HSE run on calcium arsenide (CaAs₄) (space group P4₁2₁2, tetragonal) finished: computed bandgap energy = 1.73 eV
HSE run on yttrium bromide (YBr₄) (space group C2/m, monoclinic) finished: computed bandgap energy = 3.34 eV